Computed values

Ag2CuO4P in P1 by DFT (r2SCAN) -> optical dielectric constant calculated with r2SCAN 4.82
O2Si in I-42d by r2SCAN+rVV10 -> total magnetic moment per atom 0.00 μB/atom
CeI2Te2 in C2/m by r2SCAN+rVV10 -> mass per unit volume 5.36 g/cm^3, decomposition energy (negative if stable) 101 meV atom⁻¹, cohesive energy of the solid 3.55 eV per atom
CsO3Sb in R-3 by DFT (r2SCAN) -> heat of formation -1.71 eV per atom
O3SbV in Pnma, double counting: following, kelvin: 600 by r2SCAN+DMFT at 600 K, paramagnetic -> DMFT-calculated electronic gap of the paramagnet 1.2 eV, largest long-lived local moment along one axis in paramagnetic DMFT 1.95 μ_B, largest DMFT instantaneous local moment m_inst along the spin quantisation axis 2.14 μ_B
Pt3W in C2/m by DFT (r2SCAN) -> bulk modulus B 300 GPa
AgCdGaTe3(0 1 0) slab in Cm by DFT (r2SCAN) -> surface energy 0.24 J m⁻²
Y23Fe8SbO48 in P1, (010) surface, slab: large by the study of adsorption in HSE06+D4 (starting from r2SCAN's structures) (remark: on one of two sides that nearly tie) -> HSE06+D4 adsorption energy of hydrogen -0.33 eV
1T-Te2Zr(0001) slab in P-3m1, slab: large by DFT (r2SCAN) -> energy of fluorine adsorption with the regularized-restored SCAN (r²SCAN) functional 0.62 eV
Hf3Pt2B4 in Immm by DFT (r2SCAN) -> atomic volume 12.3 Å^3/atom
Ca3Li4N6Si2(0 1 0) slab in C2/m by DFT (r2SCAN) -> surface energy 1.13 J m⁻²
InNaS6Se2Sn3 in P-3m1 by r2SCAN+rVV10 -> heat of formation -0.67 eV per atom
Cu2TiO3 in Cm by DFT (r2SCAN) -> atomic volume 11.6 Å^3/atom
2H-NaS2Ta by DFT (r2SCAN) -> shear modulus 58 GPa, elastic modulus (E) 143 GPa
O8SnZr3(1 0 0) slab in P-4m2 by DFT (r2SCAN) -> surface energy 1.17 J m⁻²
Cu2SbTe2(0 0 1) slab in Pnma, slab: large by DFT (r2SCAN) -> energy of fluorine adsorption with the regularized-restored SCAN (r²SCAN) functional 0.29 eV
CrO4Pd in Cmmm by hybrid DFT (HSE06) -> theoretical E_g (direct) 1.75 eV
Cr9Si2O15(CH3)2(BO3) in P-1 by r2SCAN+U+rVV10 -> shear modulus 26 GPa, elastic modulus (E) 62 GPa
BaBi2Nb4Ta9 in P4/nmm, ISPIN = 1 by DFT (r2SCAN) -> heat of formation -0.06 eV per atom
Ge3La2Th2(1 0 0) slab in I213, another cut of the same face by DFT (r2SCAN) -> surface energy 1.13 J m⁻²
Mg2Sc2Te5 in P63/mmc by r2SCAN+rVV10 -> atomic volume 28.3 Å^3/atom
CsIr2Si7Sr2 in Cmcm by DFT (r2SCAN) -> heat of formation -0.51 eV per atom
MnO4Ti in P21212 by r2SCAN+U -> bulk modulus B 227 GPa
BiCaHfLaO6 in R3 by DFT (r2SCAN) -> theoretical band-gap energy 3.53 eV